amorphous In-Ga-Zn-O (In:Ga:Zn = 1:3:6), Zn atom (bonded to 3 O; to 4 O without the defect; 2.29 Å from the defect) at an O vacancy holding two H (charge +2; as one H on metal and a hydroxyl; the missing O was bonded to 1 Ga and 3 Zn; nearest metals Ga at 1.8 Å, Zn at 2.1 Å, Zn at 2.3 Å, Zn at 2.8 Å and Zn at 3.3 Å)
functional: DFT (r2SCAN)
remark: such values missed their lab check; a learned potential made the glass; the structure isn't a minimum in HSE06
⁶⁷Zn NQCC (C_Q): 53.5 MHz
electric-field-gradient (EFG) asymmetry η: 0.26

amorphous In-Ga-Zn-O (In:Ga:Zn = 3:1:1), Zn atom (bonded to 3 O; to 4 O without the defect; 2.63 Å from the defect) at an O vacancy holding one H (charge +1; as H on metal; the missing O was bonded to 2 In and 2 Zn; nearest metals Zn at 2.0 Å, In at 2.1 Å, In at 2.4 Å, Zn at 2.6 Å and Zn at 3.1 Å)
functional: LAK on r2SCAN geometries
remark: such values missed their lab check; a learned potential made the glass
⁶⁷Zn NQCC (C_Q): 53.4 MHz

low-density a-InGaZnO4 (ρ = 5.24 g/cm³), Zn atom (bonded to 4 O; to 5 O without the defect; 2.38 Å from the defect) at an O vacancy (charge +2; the missing O was bonded to 1 In, 1 Ga and 2 Zn; nearest metals In at 2.3 Å, Zn at 2.4 Å, Zn at 2.5 Å, Ga at 2.8 Å and Zn at 3.4 Å)
functional: DFT (r2SCAN)
remark: such values missed their lab check; a learned potential made the glass
⁶⁷Zn NQCC (C_Q): 10.6 MHz
electric-field-gradient (EFG) asymmetry η: 0.41

a-InZnO (In:Zn = 1:3), Zn atom (bonded to 5 O; 3.27 Å from the defect) at an O vacancy holding two H (charge 0; as two H on metals; the missing O was bonded to 1 In and 3 Zn; nearest metals Zn at 1.9 Å, Zn at 2.1 Å, Zn at 2.2 Å, In at 2.3 Å and Zn at 3.0 Å)
functional: LAK on r2SCAN geometries
remark: such values missed their lab check; a learned potential made the glass
⁶⁷Zn NQCC (C_Q): 21.7 MHz

amorphous In-Ga-Zn-O (In:Ga:Zn = 1:3:2), Zn atom (bonded to 5 O at 1.95 to 2.21 Å), quenched sample no. 2, free of defects
functional: LAK on r2SCAN geometries
remark: such values missed their lab check; a learned potential made the glass
⁶⁷Zn NQCC (C_Q): -30.1 MHz

amorphous In-Ga-Zn-O (In:Ga:Zn = 1:1:2), Zn atom (bonded to 5 O at 1.93 to 2.49 Å), quenched sample no. 5, free of defects
functional: HSE06 on r2SCAN geometries
remark: such values missed their lab check; a learned potential made the glass
⁶⁷Zn NQCC (C_Q): 19.9 MHz

a-InZnO (In:Zn = 1:5), Zn atom (bonded to 4 O; 3.99 Å from the defect) at an O vacancy holding one H (charge +1; as H on metal; the missing O was bonded to 4 Zn; nearest metals Zn at 1.9 Å, Zn at 2.0 Å, Zn at 2.0 Å, Zn at 2.8 Å and Zn at 3.1 Å)
functional: LAK on r2SCAN geometries
remark: such values missed their lab check; a learned potential made the glass
⁶⁷Zn NQCC (C_Q): 24.9 MHz

a-GaZnO (Ga:Zn = 1:1), Zn atom (with a share of the trapped electrons; neighbours O at 2.00, 2.01 and 2.06 Å; nearest metal Ga at 2.56 Å; 1.79 Å from the defect) at an O vacancy (charge 0; the missing O was bonded to 1 Ga and 3 Zn; nearest metals Zn at 1.5 Å, Ga at 1.7 Å, Zn at 1.8 Å, Zn at 2.5 Å and Ga at 3.3 Å)
functional: HSE06 on r2SCAN geometries
remark: such values missed their lab check; a learned potential made the glass; the sign means little, as η is near 1
⁶⁷Zn NQCC (C_Q): 16.3 MHz
electric-field-gradient (EFG) asymmetry η: 0.99

amorphous In-Ga-Zn oxide (In:Ga:Zn = 5:1:6), Zn atom (bonded to 4 O; 3.14 Å from the defect) at an O vacancy holding two H (charge 0; as two H on metals; the missing O was bonded to 1 In, 1 Ga and 1 Zn; nearest metals Zn at 1.9 Å, Ga at 1.9 Å, In at 2.3 Å, Zn at 3.4 Å and Zn at 3.5 Å)
functional: DFT (r2SCAN)
remark: such values missed their lab check; a learned potential made the glass
⁶⁷Zn NQCC (C_Q): -17.2 MHz
electric-field-gradient (EFG) asymmetry η: 0.71

a-GaZnO (Ga:Zn = 1:2), Zn atom (bonded to 4 O; 3.93 Å from the defect) at interstitial H (charge +1; as a hydroxyl; nearest metals Ga at 2.4 Å, Zn at 2.4 Å, Zn at 2.4 Å, Zn at 2.7 Å and Zn at 2.9 Å)
functional: LAK on r2SCAN geometries
remark: such values missed their lab check; a learned potential made the glass; includes a lasting rearrangement of the glass
⁶⁷Zn NQCC (C_Q): -26.2 MHz

amorphous In-Ga-Zn-O (In:Ga:Zn = 4:2:3), Zn atom (bonded to 5 O at 2.01 to 2.33 Å), quenched sample no. 3, free of defects
functional: DFT (r2SCAN)
remark: such values missed their lab check; a learned potential made the glass
⁶⁷Zn NQCC (C_Q): 35.7 MHz
electric-field-gradient (EFG) asymmetry η: 0.15

amorphous In-Ga-Zn oxide (In:Ga:Zn = 1:2:1), Zn atom (bonded to 4 O; 3.41 Å from the defect) at an O vacancy (charge 0; the missing O was bonded to 3 Ga; nearest metals Ga at 1.6 Å, Ga at 1.6 Å, Ga at 2.4 Å, Ga at 3.2 Å and Zn at 3.4 Å)
functional: LAK on r2SCAN geometries
remark: such values missed their lab check; a learned potential made the glass
⁶⁷Zn NQCC (C_Q): -14.6 MHz